Simulation summary

* Sr3Mn2ScO9 [P-3m1]: r²SCAN mean Mn spin magnetic moment including the spin polarization it induces 3.47 μB
* Cl2Gd2Ge [P-3m1, trigonal]: r²SCAN+rVV10 mean Gd spin magnetic moment including the spin polarization it induces 7 μB